Computed values

NiCu2Zn in P4/mmm, +3% [001] uniaxial strain by PET-OMAD-S (machine-learned potential) -> strain energy per atom 3.817 meV per atom, uniaxial stress (tension positive) 3.657 GPa
ordered Hg0.5Zn0.5S0.75Te0.25 in P3m1, applied [1-100]–[0001] shear of +4.5% by PBE -> strain energy per atom 2.266 meV per atom, shear stress 0.659 GPa